First-principles data

compound  space group  method  Hill-averaged shear modulus GH [GPa]  modulus of elasticity (Hill average) [GPa]  Γ-point frequency of the computational cell's topmost phonon branch [cm-1]  E_mix (ref. KNaMg2P2 and KNaZn2P2, both P4mm) [meV atom⁻¹]  Poisson's ratio (Voigt–Reuss–Hill average)  aggregate compressional wave velocity VP [km s⁻¹]
orthorhombic ordered K0.5Na0.5Mg0.25Zn0.75P  Fmm2  HSE06 hybrid DFT  20.62  50.39  339.2  -0.701  0.222  4.415